At the PBE0-D3(BJ)//ωB97X-D3(BJ) level, the polar dissociation of an isolated LaCl3(PH3) molecule to LaCl3⁻ and PH3⁺ by electron impact (remark: not checked against measurements) shows a thermochemical threshold energy at 0 K of 8.96 eV.
At the PBE0-D3(BJ)//ωB97X-D3(BJ) level, the gas-phase dissociative electron attachment e⁻ + GeH2(NMe3) → GeH(NMe3)⁻ (as loosely held pieces) + H (remark: not checked against measurements) shows a thermochemical threshold energy at 0 K of 2.61 eV.
According to CCSD(T)//ωB97X-D3(BJ), the SnH2(NH2)⁺ + NH2⁻ channel in the electron-impact ion-pair dissociation of gas-phase SnH2(NH2)2 (remark: not checked against measurements) has a thermochemical threshold energy at 0 K of 9.37 eV.
According to ωB97M-V//ωB97X-D3(BJ), the gas-phase dissociative ionization e⁻ + AlH2(OiPr) → AlH2 + OiPr⁺ (rearranged) + 2 e⁻ (remark: not checked against measurements) has a thermochemical threshold energy at 0 K of 10.60 eV.
According to ωB97M-V//ωB97X-D3(BJ), the gas-phase dissociative ionization e⁻ + SnMe3(NC4H8) → SnMe3 + NC4H8⁺ (rearranged) + 2 e⁻ (ligand: pyrrolidino) (remark: not checked against measurements) has a thermochemical threshold energy at 0 K of 7.88 eV.
According to PBE0-D3(BJ)//ωB97X-D3(BJ), the dissociative (e,2e) reaction of gas-phase OsO3F2 leading to neutral OsO3F and the F⁺ ion (remark: not checked against measurements) has a thermochemical threshold energy at 0 K of 20.36 eV.
According to r²SCAN-D4//ωB97X-D3(BJ), e + WOF4(AsH3) → F + WOF3(AsH3)+ + 2e (dissociative ionization, gas phase) (remark: not checked against measurements) has a thermochemical threshold energy at 0 K of 12.70 eV.
At the CCSD(T)//ωB97X-D3(BJ) level, the gas-phase dissociative electron attachment e⁻ + RuMeF → RuMe + F⁻ (remark: not checked against measurements) shows a thermochemical threshold energy at 0 K of 1.34 eV.
At the PBE0-D3(BJ)//ωB97X-D3(BJ) level, e + MoCl2I → Cl + MoClI+ + 2e (dissociative ionization, gas phase) (remark: not checked against measurements) shows a thermochemical threshold energy at 0 K of 12.26 eV.
At the ωB97M-V//ωB97X-D3(BJ) level, the gas-phase dissociative electron attachment e⁻ + SiCl3(acac) → SiCl2(acac)⁻ (rearranged) + Cl (acac: acetylacetonato) (remark: not checked against measurements) shows a thermochemical threshold energy at 0 K of 1.77 eV.
According to B2GP-PLYP-D3(BJ)//ωB97X-D3(BJ), the dissociative (e,2e) reaction of gas-phase RuOF3 leading to neutral RuF3 and the O⁺ ion (remark: not checked against measurements) has a thermochemical threshold energy at 0 K of 17.91 eV.
According to r²SCAN-D4//ωB97X-D3(BJ), dissociative electron attachment to gas-phase TeOBr2 yielding TeBr2⁻ + O (remark: not checked against measurements) has a thermochemical threshold energy at 0 K of 0.99 eV.
According to r²SCAN-D4//ωB97X-D3(BJ), the gas-phase dissociative ionization e⁻ + AsF2Cl → AsFCl + F⁺ + 2 e⁻ (remark: not checked against measurements) has a thermochemical threshold energy at 0 K of 22.25 eV.
According to B2GP-PLYP-D3(BJ)//ωB97X-D3(BJ), dissociative electron attachment to gas-phase InCl3 yielding InCl2⁻ + Cl (remark: not checked against measurements) has a thermochemical threshold energy at 0 K of 0.25 eV.
At the PBE0-D3(BJ)//ωB97X-D3(BJ) level, the dissociative (e,2e) reaction of gas-phase IrOCl3 leading to neutral IrOCl2 and the Cl⁺ ion (remark: not checked against measurements) shows a thermochemical threshold energy at 0 K of 15.07 eV.
At the PBE0-D3(BJ)//ωB97X-D3(BJ) level, the gas-phase ion-pair dissociation e⁻ + GeHFCl → GeHF⁺ + Cl⁻ + e⁻ (remark: not checked against measurements) shows a thermochemical threshold energy at 0 K of 8.82 eV.
According to B2GP-PLYP-D3(BJ)//ωB97X-D3(BJ), the gas-phase ion-pair dissociation e⁻ + InCl3(NH3) → InCl2(NH3)⁺ + Cl⁻ + e⁻ (remark: not checked against measurements) has a thermochemical threshold energy at 0 K of 7.45 eV.
At the B2GP-PLYP-D3(BJ)//ωB97X-D3(BJ) level, the dissociative attachment process e + HfOCl2 → O⁻ + HfCl2 in the gas phase (remark: not checked against measurements; spin-contaminated) shows a thermochemical threshold energy at 0 K of 5.98 eV.
At the CCSD(T)//ωB97X-D3(BJ) level, the dissociative (e,2e) reaction of gas-phase CoF3 leading to neutral CoF2 and the F⁺ ion (remark: not checked against measurements) shows a thermochemical threshold energy at 0 K of 20.44 eV.
At the r²SCAN-D4//ωB97X-D3(BJ) level, the gas-phase dissociative electron attachment e⁻ + SnCl2(NMe2)2 → SnCl(NMe2)2⁻ + Cl (remark: not checked against measurements) shows a thermochemical threshold energy at 0 K of 0.95 eV.
According to B2GP-PLYP-D3(BJ)//ωB97X-D3(BJ), the gas-phase dissociative electron attachment e⁻ + Ir(PH3) → Ir⁻ + PH3 (remark: not checked against measurements) has a thermochemical threshold energy at 0 K of 0.82 eV.
At the ωB97M-V//ωB97X-D3(BJ) level, the gas-phase dissociative ionization e⁻ + SnMe3F → SnMe2F⁺ + CH3 + 2 e⁻ (remark: not checked against measurements) shows a thermochemical threshold energy at 0 K of 10.04 eV.
According to r²SCAN-D4//ωB97X-D3(BJ), the dissociative (e,2e) reaction of gas-phase TaCl5(CO) leading to neutral TaCl4(CO) and the Cl⁺ ion (remark: not checked against measurements) has a thermochemical threshold energy at 0 K of 16.52 eV.
According to B2GP-PLYP-D3(BJ)//ωB97X-D3(BJ), the fragmentation of gaseous SnH2(NH2) into SnH2 and NH2⁻ upon electron capture (remark: not checked against measurements) has a thermochemical threshold energy at 0 K of 1.41 eV.
According to r²SCAN-D4//ωB97X-D3(BJ), the gas-phase ion-pair formation e⁻ + ZrCpMe3 → ZrMe3⁺ + Cp⁻ + e⁻ (remark: not checked against measurements) has a thermochemical threshold energy at 0 K of 8.79 eV.
At the B2GP-PLYP-D3(BJ)//ωB97X-D3(BJ) level, the gas-phase dissociative electron attachment e⁻ + SnMe(vinyl) → Sn(vinyl) + CH3⁻ (remark: not checked against measurements) shows a thermochemical threshold energy at 0 K of 2.38 eV.
According to r²SCAN-D4//ωB97X-D3(BJ), the gas-phase dissociative ionization e⁻ + ZnEt(NiPr2) → Zn(NiPr2) + C2H5⁺ + 2 e⁻ (remark: not checked against measurements) has a thermochemical threshold energy at 0 K of 11.06 eV.
At the r²SCAN-D4//ωB97X-D3(BJ) level, the gas-phase dissociative electron attachment e⁻ + Sb2 → Sb⁻ + Sb (parent molecule: diantimony) (remark: not checked against measurements) shows a thermochemical threshold energy at 0 K of 1.66 eV.
According to r²SCAN-D4//ωB97X-D3(BJ), the gas-phase dissociative ionization e⁻ + tBuNHNH2 → (CH3)3CNNH2⁺ + H + 2 e⁻ (parent molecule: tert-butylhydrazine) has a thermochemical threshold energy at 0 K of 9.76 eV.
According to PBE0-D3(BJ)//ωB97X-D3(BJ), dissociative electron ionisation of an isolated GeH(OH)2 molecule into GeH(OH)⁺, neutral OH and 2 outgoing electrons (remark: not checked against measurements) has a thermochemical threshold energy at 0 K of 11.69 eV.
At the r²SCAN-D4//ωB97X-D3(BJ) level, the gas-phase dissociative ionization e⁻ + LaH → La + H⁺ + 2 e⁻ (remark: not checked against measurements; includes a large, rough spin-orbit shift; an atom's spin-orbit lowering may be too small) shows a thermochemical threshold energy at 0 K of 16.24 eV.
At the CCSD(T)//ωB97X-D3(BJ) level, dissociative electron attachment to gas-phase WSCl4 yielding WSCl3⁻ + Cl (remark: not checked against measurements; some of this molecule's thresholds have a large triples correction) shows a thermochemical threshold energy at 0 K of 0.41 eV.